DFT results

According to r2SCAN meta-GGA, BaPt2Pb2 [P21/m, monoclinic] has a volume of 26.1 Å³/atom.
At the HSE06 hybrid DFT level, La35ScMo6O72 [P1, triclinic] shows a calculated band gap of 3.70 eV.
At the RPBE level, the (010) face of NiGeSb [Pbca, orthorhombic] shows an adsorption energy of H by RPBE of 0.30 eV.
According to r2SCAN meta-GGA, NaSrP [P-62m] has an electronic permittivity by r2SCAN of 6.70.
At the r2SCAN+rVV10 level, AgScS2 [R3m, rhombohedral] shows a shear modulus of 19 GPa and a Young's modulus of 53 GPa.
According to r2SCAN meta-GGA, the (010) face of ScTi2N3 [Immm, orthorhombic] (remark: on (010), next to N and Ti) has a barrier to splitting adsorbed H2 in r2SCAN of 0.81 eV, a barrier to splitting gaseous H2 in r2SCAN of 0.709 eV, an energy of H2's fragments side by side in r2SCAN of 0.57 eV and a transition-state energy for splitting H2 in r2SCAN of 0.71 eV.
At the r2SCAN+rVV10 level, Ta2NiSe7 [C2/m] shows a bulk modulus of 39 GPa.
At the HSE06 hybrid DFT level, Er2Hf2O7 [Fd-3m, cubic] (remark: 4f levels left out) shows a calculated least direct gap of 4.48 eV and a calculated band gap with spin-orbit coupling of 4.39 eV.
According to r2SCAN meta-GGA, Cu2CdSnTe3Se [Cm, monoclinic] has an energy of the cheapest swap of two unlike atoms of 0.18 eV.
At the HSE06 hybrid DFT level, Rb2TiO3 [Cmce, orthorhombic] shows a calculated least direct gap of 5.57 eV, a density of 3.64 g/cm³ and an energy above competing phases of -37 meV/atom.
According to r2SCAN meta-GGA, BaNi2Ge [Pmmn, orthorhombic] has a bulk modulus of 66 GPa.
At the the study of doping limits (r2SCAN, against HSE06's band edges) level, stannite CuZn2GaSe4 [I-42m, tetragonal] shows a n-type doping limit below the conduction-band bottom of 0.54 eV and a p-type doping limit above the valence-band top of 0.26 eV.
At the r2SCAN meta-GGA level, CaB4 [Pnma, orthorhombic] shows a net moment of 0.00 μB/atom.
At the G0W0 with the Wannier-Mott model (from r2SCAN) level, defect chalcopyrite ZnGa2Te4 [I-4, tetragonal] (remark: with the binding by the Wannier-Mott model) shows an energy of the lowest direct exciton by G0W0 and the Bethe-Salpeter equation of 2.20 eV.
According to RPBE, the (10-10) face of Hf5Si3 [P63/mcm, hexagonal] (slab: large) has an adsorption energy of H by RPBE of -1.07 eV.
According to r2SCAN+U with 0 eV on W, the (11-20) face of Mn3WO6 [R-3, rhombohedral] (on: anion, u: W 0) has an adsorption energy of H on an anion of 0.15 eV.
At the r2SCAN meta-GGA level, Li2Sn [Cmcm, orthorhombic] shows a volume of 18.6 Å³/atom.
According to HSEsol, chalcopyrite CuAlS2 has an energy of formation of -1.00 eV/atom.
At the r2SCAN meta-GGA level, the (110) face of Ba8Sr7MgTi16O48 [I4/mmm, tetragonal] shows a surface energy of 1.05 J/m2.
At the r2SCAN meta-GGA level, TlTiSbO6 [P312, trigonal] shows a shear modulus of 58 GPa and a Young's modulus of 153 GPa.
At the r2SCAN meta-GGA level, Pd6S [P4/mmm, tetragonal] shows a volume of 15.2 Å³/atom.
According to DFT (PBEsol), the (210) face of Ti3B2 [P4/mbm, tetragonal] has a surface energy of 3.02 J/m2.
At the r2SCAN meta-GGA level, Mn3Fe3Ga2 [P-4m2, tetragonal] (elements: metals) shows an energy of the cheapest swap of two unlike atoms of 0.15 eV.
At the r2SCAN meta-GGA level, V3C [C2221, orthorhombic] shows an energy of formation of -0.35 eV/atom.